According to BEEF-vdW, LaCuS2 [P3m1, #156] (+2.25% [0001]/[1-100] shear strain) has a theoretical lowest direct bandgap of 1.850 eV.

At the LDA level, Sc2InYN4 [R-3m, #166] shows a theoretical lowest direct bandgap of 1.445 eV.

According to HSE, Co2N [Pnnm] (remark: without LO-TO splitting) has a maximum zone-center phonon frequency (no LO-TO splitting) of 647 cm-1.

At the AM05 level, Zr3RhNi2 [P4/mmm, #123] shows a DOS near E_F (about ±0.2 eV) of 1.107 states/eV per atom.

At the rSCAN level, Li2ScBS4 [I-4, #82] (in the Li2AlBS4 lattice) shows a theoretical lowest direct bandgap of 3.037 eV.

At the optPBE-vdW level, Ti6Ga2C [P4/mmm, #123] shows a V/N of 15 A^3/atom.

At the SCAN+rVV10 level, Zn3CoN [P4/mmm, #123] (uniaxially strained by +1% along [001]) shows a V/N of 12 A^3/atom.

At the HLE17 level, HfS2Br2 [P-1, #2] (remark: doubtful) shows a directional harmonic mean hole mass ⟨1/m_h*⟩⁻¹ of 2.470 m_e.

According to LDA, PtRh3 [Cmmm, #65] (in the PtPd3 lattice) has a DOS near E_F (about ±0.2 eV) of 1.583 states/eV per atom and a mean Fermi speed of 3.919 10⁵ m/s.

According to GGA-PBEsol, Rh2Sn3Si [Fmm2, #42] has a DOS near E_F (about ±0.2 eV) of 0.385 states/eV per atom, a VRH shear modulus G of 55.08 GPa, an E_VRH of 145.8 GPa, a ν_VRH of 0.324, a longitudinal sound velocity v_l (polycrystalline) of 4.830 km/s and a polycrystalline transverse sound velocity of 2.467 km/s.

At the r2SCAN+SOC level, W2VSi6 [Fmmm] shows a formation enthalpy of -0.3 eV per atom.

At the HSE level, W3MoN4 [P-6m2, #187] shows a DOS near E_F (about ±0.2 eV) of 0.384 states/eV per atom.